First-principles data

With HSE06 hybrid DFT, we obtain for the (100) surface of Co-Pt-Pd-Ni compound CoPtPdNi (I-4m2) (5.6 Å film) a work function of 4.56 eV.
With PBEsol0, we obtain for VGa2PO8 (P-4) a theoretical band gap of 6.12 eV.
With HSE06 hybrid DFT, we obtain for the ordered Hf0.8Zr0.2C(110) surface (I4/mmm) (4.6 Å film) a density of states within about 0.2 eV of the Fermi level of 0.050 states/eV per atom.
Calculations on a neutral V_Ni center (next to 4 Fe, 2 Ni, 2 Pd and 4 Pt) in Fe-Pt-Pd-Ni compound Fe3Pt4PdNi4 (Pm) (24-atom cell, from the pure elements) with r2SCAN meta-GGA yield a formation energy of 1.38 eV.